A Ga atom (bonded to 3 C, and to As of the surface) of intact adsorbed GaMe3 on GaAs(110) (clean surface) (adsorption density 0.74 nm⁻²) was studied in r²SCAN ΔSCF on r²SCAN+rVV10 geometries (remark: its lab check passed, but had no case like this; at best metastable, as a reacted form is lower), where its Ga 2p3/2 core-level shift with respect to the substrate line equals -0.80 eV, its initial-state component of the Ga 2p3/2 binding energy shift with respect to the substrate line equals -1.58 eV and its final-state (screening) contribution to the Ga 2p3/2 binding energy shift from the substrate line equals 0.78 eV.

Within LC-ωPBE-D3(BJ)/SMD//B3LYP-D4, the aqueous cleavage of the Si-N bond of Si(CH3)(NH2)2-NHSiH3 (a cluster model of SiCN) by HF2⁻ with NH4⁺ (3 further explicit waters, etchant at 1 mol/L, its parts already together, an alternative to the lowest path found, associative path) (remark: this method missed its lab check; ωB97M-V's Si-N barriers are far below those from measured etch rates) is found to have an effective activation Gibbs energy at 25 °C (maximum rise above the lowest preceding minimum, reactants included) of 49.4 kJ mol⁻¹.

Within RPBE//rev-vdW-DF2, H elimination from adsorbed Ir(hfac)(CO)2, Ir(hfac)(CO)2* → Ir(CF3C(O)CC(CF3)O)(CO)2* + H*, on Ir(111) at a CO precoverage of 5.6 nm⁻² (1.61 nm² cell, hfac: hexafluoroacetylacetonate) (remark: the reactant is unbound in this method, so this means little) is found to have a barrier height from the adsorbed reactant to the transition state of 0.74 eV.

Within DFT (r2SCAN), Br migration by the interstitial mechanism in OsAl (Pm-3m) (at the highest saddle for diffusion in three dimensions, Br next to 3 Al and 2 Os) is found to have a lower Br vibrational frequency ħω normal to the jump path in a rigid host lattice of 37 meV and a higher vibrational energy ħω of Br perpendicular to the migration path (host atoms fixed) of 40 meV.

The reaction Nb-O + NH3 → Nb-NH2 + H-O of one molecule with one Nb-O bond in Nb2O5 in the amorphous state (attack on Nb bonded to 5 O, cleaving one 1.86 Å bond to O that bridges 2 Nb at 110°, site chosen for low product energy) was studied in rev-vdW-DF2 on r²SCAN+rVV10 geometries (remark: not checked against measurements; a learned potential made the glass; other bonds change too; the search is unsure in glasses with a metal; counted from a lower form of the glass), where its reactant complex energy with respect to the isolated molecule and the empty glass equals -0.74 eV.

Within PBEsol on HSE06 geometries, the Nb_{Zr}-C_{O} associate in baddeleyite (ZrO2) (charge -2, spin 1/2, on the O site with 4 Zr at a mean 2.21 Å, about C1 symmetry, nucleus: Zr with 7 O at 2.06 to 2.27 Å, 3.46 Å from the atom with the most spin) (remark: hardly checked against measurements for such a metal; the isotropic part lacks core polarization) is found to have a b(⁹¹Zr) (axial hf coupling, A∥ = a + 2b) of 0.03 MHz.

A surface Al atom (bonded to 3 O, and to C of the adsorbate; 0.1 Å below the adsorbate-free surface's top heavy atom) beside intact adsorbed GaMe3 on bare amorphous Al2O3 substrate (adsorption density 0.90 nm⁻²) was studied in r²SCAN ΔSCF on r²SCAN+rVV10 geometries (remark: its lab check passed, but had no case like this; one small patch, and a learned potential made the glass; partly dissociated, with a bond stretched by over 18%; its calibration, in a metal, may not carry over; at best metastable, as a reacted form is lower), where its EB(Al 2p3/2) (adsorbate-free surface E_vac = 0, calibrated to one experimental line) equals 79.26 eV.

Mo(CO)6(ads) on clean Al(111) (not dissociated, surface concentration 0.91E14 cm-2) was studied in r²SCAN+rVV10 (remark: at best metastable, as a reacted form is lower in r2SCAN+rVV10), where its adsorption-induced deformation energy of the surface equals 0.00 eV, its adsorbate contribution to the deformation energy equals 0.01 eV, its adsorbate-surface interaction energy E_int at the adsorbed geometry equals -0.37 eV and its ΔEc,nl on adsorption (nonlocal dispersion term) equals -0.29 eV.